DFT results

DFT-HSE06 run on zinc blende gallium arsenide, selenium-vacancy pair (Se_{As}–V_{Ga}) (remark: another spin is within 0.1 eV) finished: total magnetic moment in charge state 0 = 2 Bohr magnetons